{"formula": "tetragonal NdIrSi3", "sg": "I4mm", "case": "using the NdCoSi3 cell parameters", "xc": "r²SCAN", "remark": "without LO-TO splitting", "maximum zone-center phonon frequency (no LO-TO splitting) [1/cm]": 457}
{"formula": "Na3Ta2NbO9", "sg": "Cmmm", "xc": "r²SCAN", "electron effective mass [m_0]": 0.44}